In4O3 (space group I4/mmm)
functional: GGA-PBEsol
computed band-gap energy: 0.00 eV

Zn3Sn3Se5Te (space group #12)
functional: HSE06 hybrid DFT
computed band-gap energy: 0.00 eV

IrCo5Ag2 intermetallic (space group #38), +1% strain along [001], no Poisson relaxation
functional: HSE06 hybrid DFT
computed band-gap energy: 0.00 eV

NbAu5 intermetallic (space group #65)
functional: GGA-PBEsol
computed band-gap energy: 0.00 eV

In3GaN4 (indium gallium nitride) (space group #166), pressure: 2.5 GPa
functional: SCAN0
computed band-gap energy: 2.46 eV

Hf2Ti2SnS10 (hafnium titanium tin sulfide) (space group #12)
functional: HSE06+D3(BJ)
computed band-gap energy: 1.24 eV

RbPrSe2 (rubidium praseodymium selenide) (space group #166), pressure: 1.5 GPa
functional: GGA-PBEsol
computed band-gap energy: 0.00 eV

PbZn3S2Se2 (space group #35)
functional: SOGGA11-X
computed band-gap energy: 3.21 eV

Nb3V intermetallic (space group #63)
functional: DFT-LDA
computed band-gap energy: 0.00 eV

La3B2C2N2 (space group #12)
functional: HSE12
computed band-gap energy: 0.00 eV

NaAs3O4I2 (space group Amm2), at 2 GPa
functional: HSE06 hybrid DFT
computed band-gap energy: 1.04 eV

Ti2AuAl intermetallic (space group #139)
functional: PBEsol+DMFT
computed band-gap energy: 0.00 eV